harmonic transition-state theory on RPBE//rev-vdW-DF2 run on splitting of CHCCHCC* into CHCC* + CHC* on the mixed aluminum/iridium-terminated IrAl(110) surface finished: log10 of the forward rate constant in s⁻¹ (200 °C) = -10.5, log10 of the forward rate constant in s⁻¹ (300 °C) = -6.3, log10 of the forward rate constant in s⁻¹ (400 °C) = -3.4, log10 of the backward rate constant in s⁻¹ (300 °C, per site at unit coverages) = 3.2
harmonic transition-state theory on optB88-vdW//rev-vdW-DF2 run on MoCl2* + H* -> MoCl* + HCl* on Mo (111) (remark: the same calculation in rev-vdW-DF2 missed its lab check on barriers; only an estimate, as no saddle converged; a reactant or product has no intact minimum) finished: log10 of the forward rate constant in s⁻¹ (200 °C, per site at unit coverages) = -19.4, log10 of the forward rate constant in s⁻¹ (300 °C, per site at unit coverages) = -13.6, log10 of the forward rate constant in s⁻¹ (400 °C, per site at unit coverages) = -9.5
harmonic transition-state theory on optB88-vdW//rev-vdW-DF2 run on decomposition of adsorbed CHC to adsorbed CH and adsorbed atomic carbon on the Cu(111) surface (remark: the same calculation in rev-vdW-DF2 missed its lab check on barriers; the saddle has no imaginary mode on a rigid slab) finished: log10 of the forward rate constant in s⁻¹ (200 °C) = -16.8, log10 of the forward rate constant in s⁻¹ (300 °C) = -11.7, log10 of the forward rate constant in s⁻¹ (400 °C) = -8.1, log10 of the backward rate constant in s⁻¹ (300 °C, per site at unit coverages) = 10.1
harmonic transition-state theory on optB88-vdW//rev-vdW-DF2 run on SiCl(CH3)3(a) → SiCl(CH3)2(a) + CH3(a) on the ruthenium (0001) surface (remark: the same calculation in rev-vdW-DF2 missed its lab check on barriers; only an estimate, as no saddle converged; further bonds break past the saddle) finished: log10 of the forward rate constant in s⁻¹ (200 °C) = 0.4, log10 of the forward rate constant in s⁻¹ (300 °C) = 2.2, log10 of the forward rate constant in s⁻¹ (400 °C) = 3.5, log10 of the backward rate constant in s⁻¹ (300 °C, per site at unit coverages) = -5.2, log10 of the reaction probability per collision from the gas (300 °C) = -7.2